Simulation summary

crystal  theory  remark  electron barrier [eV]  hole barrier [eV]
Fd-3m Pd13Te3(100) on F-43m BeTe(100)  r2SCAN+rVV10 with HSE06 band edges  this method failed a lab check: a barrier's change between two metals on one substrate  1.61  0.779